Computed values

At the r2SCAN+rVV10 level, the band of the O-H stretch of weakly hydrogen-bonded OH bonded to Si (one mode per cell) at the reacting site after the step O-H* + SiH3(NiPr2) → O-SiH3* + HNiPr2 on amorphous SiO2 with 4.1 OH per nm² (1.5 nm² cell) (remark: such values missed their lab check in r2SCAN+rVV10; one small patch, and a learned potential made the glass; the product may have lower forms) shows a vibrational frequency in the harmonic approximation of 3753 1/cm and a harmonic wavenumber after deuteration (H → D) of 2734 1/cm.